DFT results

1. hexagonal NTa [P-6m2, no. 187], WC-type structure, under a constant hydrostatic tension of 2 GPa: DFT-PBEsol a-axis lattice constant 2.931 angstrom, c lattice constant 2.877 angstrom
2. amorphous Al<sub>2</sub>O<sub>3</sub> with 7.2 F atoms/nm², surface O atom (bonded to Al, and to Si of the adsorbate; level with the adsorbate-free surface's top heavy atom) beside intact adsorbed SiF4, coverage 0.90 per nm²: PBEsol ΔSCF on r²SCAN+rVV10 geometries (remark: its lab check passed, but had no case like this; one small patch, and a learned potential made the glass; the surface is metastable, as it has a lower form; at best metastable, as a reacted form is lower; a bond of the surface opens) O 1s XPS binding energy referred to the vacuum level of the surface before adsorption and calibrated to a single measured peak 538.46 eV, O 1s core-level shift with respect to the substrate line 0.72 eV